At the LDA level, Ca5Cu2In in Fmmm shows a DOS near EF (about ±0.4 eV) of 0.695 states/eV per atom.

According to r2SCAN, ScIn5CN5 in P1 (close pair) has a pairwise interaction energy ΔE_int (positive = repulsive) of -0.311 eV.

According to HSE06, a Pb(Hf) center in 1T-HfSe2 in P-3m1 (1 in 9) (remark: doubtful: it includes the strain energy of another functional's geometry) has a ΔE_sub of 5.24 eV.

At the PBEsol level, Sr4Pt2Au in R-3m shows a DOS near EF (about ±0.4 eV) of 0.525 states/eV per atom.